Q: What does GGA-PBE give for orthorhombic Ta<sub>2</sub>TiC<sub>3</sub>(001) in Immm (d<sub>slab</sub> = 18.8 Å)?
A: The electron work function is 3.99 eV.

Task: estimate the r²SCAN result for trigonal Ga<sub>2</sub>CO(11-20) in P3m1 (d<sub>slab</sub> = 5.0 Å) (remark: doubtful).
Answer: electron work function 5.10 eV

Task: estimate the GGA-PBEsol result for the (11-20) surface of Ge3C in P3m1 (3.6 Å film).
Answer: electron work function 4.56 eV

Task: estimate the GGA-PBEsol result for orthorhombic Ni<sub>2</sub>GaAs(010) in Pmc2<sub>1</sub> (d<sub>slab</sub> = 11.4 Å).
Answer: electron work function 4.61 eV

Q: What does GGA-PBE give for hexagonal NiPt(11-20) in P-6m2 (d<sub>slab</sub> = 5.4 Å)?
A: The electron work function is 5.04 eV.

Task: estimate the LDA result for trigonal Si<sub>2</sub>CGe(11-20) in P3m1 (d<sub>slab</sub> = 3.4 Å).
Answer: electron work function 4.70 eV

Q: What does HSE give for cubic ReSTe(110) in F-43m (d<sub>slab</sub> = 8.8 Å) (remark: doubtful: the k-mesh, or the interpolation on it, may be too coarse)?
A: The electron work function is 4.93 eV.

Q: What does r²SCAN give for tetragonal CoCu<sub>2</sub>Ti(110) in P4mm (d<sub>slab</sub> = 4.3 Å)?
A: The electron work function is 4.53 eV.

Q: What does HSE give for a sheet of Nb2TeSSe2 (remark: doubtful: this k-mesh is coarse for a metal)?
A: The electron work function is 4.87 eV.

Q: What does revPBE give for a (110) film of GaCo (about 12 Å thick, with Al for the outermost Ga)?
A: The electron work function is 4.61 eV.

Q: What does WC give for tetragonal WGeSi(100) in I4mm (d<sub>slab</sub> = 4.9 Å)?
A: The electron work function is 4.71 eV.

Q: What does r²SCAN give for a nanosheet of monoclinic MoReS<sub>4</sub> in C2/m (1-layer)?
A: The electron work function is 4.61 eV.

Q: What does GGA-PBEsol give for a (10-10) film of Sc2Pb (about 9 Å thick)?
A: The electron work function is 3.31 eV.

Q: What does PW91 give for rhombohedral GeC(11-20) in R-3m (d<sub>slab</sub> = 9.8 Å)?
A: The electron work function is 4.56 eV.

Q: What does GGA-PBEsol give for orthorhombic PtPb<sub>4</sub>(001) in Ccce (d<sub>slab</sub> = 13.3 Å)?
A: The electron work function is 3.94 eV.

Task: estimate the GGA-PBE result for a (100) thin film of WO<sub>2</sub> (t ≈ 10 Å, outermost O atoms replaced with S).
Answer: electron work function 4.76 eV

Task: estimate the AM05 result for a (10-10) thin film of Ru (ca. 12 Å thick).
Answer: electron work function 4.80 eV

Q: What does LDA give for a (0001) film of Rh (about 11 Å thick)?
A: The electron work function is 5.68 eV.

Q: What does GGA-PBE give for tetragonal TaTiRu<sub>2</sub>(110) in P4/mmm (d<sub>slab</sub> = 8.7 Å)?
A: The electron work function is 4.54 eV.

Task: estimate the GGA-PBEsol result for the (010) surface of Al6As2PSb3 in Cm (6.2 Å film) (remark: doubtful).
Answer: electron work function 5.10 eV

Task: estimate the PW91 result for FeB-type TiSi(100) (d<sub>slab</sub> = 12.9 Å).
Answer: electron work function 2.68 eV

Q: What does HSE06+D3(BJ)-ATM give for a (10-10) thin film of Sc<sub>2</sub>VN<sub>3</sub> (approx. thickness: 8 Å, orientation: {211} (parent cubic basis)) (remark: doubtful: this k-mesh is coarse for a metal)?
A: The electron work function is 2.75 eV.

Task: estimate the GGA-PBEsol result for tetragonal PtNiAl<sub>2</sub>(100) in I4/mmm (d<sub>slab</sub> = 10.4 Å).
Answer: electron work function 4.82 eV

Task: estimate the LDA result for the (11-20) surface of VMoN2 in P-6m2 (8.5 Å film).
Answer: electron work function 4.41 eV